Simulation summary

monoclinic zirconium oxide, complex formed by interstitial O and a Cl-on-O substitution (Oᵢ–Cl_O), charge -2, spin 1/2, on the O site with 3 Zr at a mean 2.09 Å, about C1 symmetry, nucleus: Zr with 6 O at 2.11 to 2.28 Å and 1 Cl at 2.48 Å, with the most spin
functional: DD-PBE0 on HSE06 geometries
remark: hardly checked against measurements for such a metal; the orbital term is left out, and may be large; the isotropic part lacks core polarization
Zr-91 spin-dipolar hyperfine constant A_dip (A∥ = A_iso + 2A_dip): 11.1 MHz